First-principles data

PBE gives orthorhombic InGaAlAs$_3$(010) surface (Imm2, #44) (10.4 Å thick film) an IP of 4.97 eV.
HSE06@PBE gives a two-dimensional crystal of monoclinic ordered InSe$_{0.75}$S$_{0.25}$ (Cm, #8) (1 monolayer) (remark: doubtful) an IP of 6.50 eV.
PBEsol gives the (101) surface of β-BaZn2As2 (I4/mmm) (11.7 Å film) an IP of 4.45 eV.
vdW-DF-C09 predicts that monoclinic yttrium niobate(100) surface (P2$_1$, #4) (5.1 Å thick film) has an IP of 6.66 eV.
PBE gives orthorhombic Mg$_2$ZnO$_3$(001) surface (Immm, #71) (13.6 Å thick film) an IP of 4.41 eV.
PBEsol predicts that trigonal ordered AlAs$_{0.5}$Sb$_{0.5}$(11$\bar{2}$0) surface (P3m1, #156) (4.2 Å thick film) has an IP of 5.48 eV.
HSEsol predicts that the (100) surface of Cs2LiVS4 (Fddd) (7.3 Å film) has an IP of 3.77 eV.
LDA predicts that the (11-20) surface of Zn2SeTe (P3m1) (4.1 Å film) has an IP of 5.84 eV.
In experiments on GaN (P63mc), the ionisation energy is 7.5 eV (p-type; sum of electron affinity and band gap). PBE gives wurtzite gallium(III) nitride(10$\bar{1}$0) surface (P6$_3$mc, #186) (8.3 Å thick film) an IP of 5.56 eV.
When BaSe (cubic, Fm-3m) is measured, the ionisation energy is 4.7 eV (298 K, photoelectric threshold). r2SCAN+D3(BJ) gives rock-salt barium selenide(001) surface (10.0 Å thick film) an IP of 4.39 eV.
r2SCAN+D3(BJ) predicts that a sheet of Sb2STe2 (R3m) (3 layers) (remark: doubtful) has an IP of 3.87 eV.
LDA gives orthorhombic ordered Sn$_{0.25}$Si$_{0.75}$(100) surface (Pmn2$_1$, #31) (d$_{slab}$ = 4.0 Å, hydrogen termination) an IP of 5.09 eV.